DFT results

GaAl3N3P in P3m1, neutral Al-on-Ga antisite, 32-atom cell by PBE => D(E) averaged from about 0.4 eV below to about 0.4 eV above EF 0.064 states/eV per atom